Calculated properties

With r2SCAN+rVV10 on rev-vdW-DF2 geometries, we obtain for an ordered monolayer of the amine C12H27N (R-NH2 → RNH2*, R = dodecyl) on clean wz-ZnO(10-10) surface (grafting density 2.98 molecules/nm², 1 per simulation cell) (remark: this kind of calculation missed its lab check; such changes were mostly too negative) a change in work function on coating (the step in the vacuum level, with no band bending) of -2.03 eV. Calculations on an ordered monolayer of the phosphonic acid C8H19O3P (R-PO(OH)2 → RPO3H* + ½ H2, R = octyl) on bare Rh(111) (4.6 molecules per nm², 2 per cell) with BEEF-vdW on rev-vdW-DF2 geometries (remark: this kind of calculation missed its lab check; such changes were mostly too negative) yield a change in work function on coating of -1.35 eV. Calculations on an ordered monolayer of the phosphonic acid C12H27O3P (R-PO(OH)2 → RPO3H* + ½ H2, R = dodecyl) on clean Ta(110) (grafting density 3.72 molecules/nm², 2 per simulation cell) with r2SCAN+rVV10 on rev-vdW-DF2 geometries (remark: this kind of calculation missed its lab check; such changes were mostly too negative) yield a change in work function on coating of -2.53 eV. Calculations on an ordered monolayer of the sulfonic acid C4H10O3S (R-SO3H → RSO3* + H*, R = butyl, H* on a surface anion) on unmodified AlN (10-10) surface (grafting density 3.24 molecules/nm², 1 per simulation cell) with BEEF-vdW on rev-vdW-DF2 geometries (remark: this kind of calculation missed its lab check; such changes were mostly too negative) yield a change in work function on coating (the step in the vacuum level, with no band bending) of -0.62 eV. Calculations on an ordered monolayer of the phosphonic acid C6H7O3P (R-PO(OH)2 → RPO3H* + ½ H2, R = phenyl) on clean Re(0001) (grafting density 4.36 molecules/nm², 2 per simulation cell) with BEEF-vdW on rev-vdW-DF2 geometries (remark: this kind of calculation missed its lab check; such changes were mostly too negative) yield a change in work function on coating of -2.55 eV. Calculations on an ordered monolayer of the silanetriol C11H26O4Si (O-H* + R-Si(OH)3 → O-Si(OH)2R* + H2O, R = 11-hydroxyundecyl) on OH-saturated 4H-SiC(0001), each outermost Si carrying one OH (grafting density 3.49 molecules/nm², 2 per simulation cell) with r2SCAN+rVV10 on rev-vdW-DF2 geometries (remark: this kind of calculation missed its lab check; on the hexagonally stacked one of this polytype's two terraces; such changes were mostly too negative; the silanes aren't cross-linked; the uncoated slab has two close forms, which differ in work function) yield a change in work function on coating (the step in the vacuum level, with no band bending) of 1.37 eV. With optB88-vdW on rev-vdW-DF2 geometries, we obtain for an ordered monolayer of the thiol C11H24OS (R-SH → RS* + H*, R = 11-hydroxyundecyl, H* on a surface anion) on unmodified GaN (10-10) surface (grafting density 4.06 molecules/nm², 2 per simulation cell) (remark: this kind of calculation missed its lab check; such changes were mostly too negative) a change in work function on coating (the step in the vacuum level, with no band bending) of -0.98 eV. Calculations on an ordered monolayer of the carboxylic acid C3H6O2 (R-COOH → RCOO* + H*, R = ethyl, H* on a surface anion) on clean rutile TiO2(110) (grafting density 5.23 molecules/nm², 2 per simulation cell) with BEEF-vdW on rev-vdW-DF2 geometries (remark: this kind of calculation missed its lab check; sensitive to the slab's thickness; such changes were mostly too negative; not every molecule is bonded to the surface; protons moved, so the layer isn't quite the equation's product) yield a change in work function on coating (the step in the vacuum level, with no band bending) of -2.09 eV.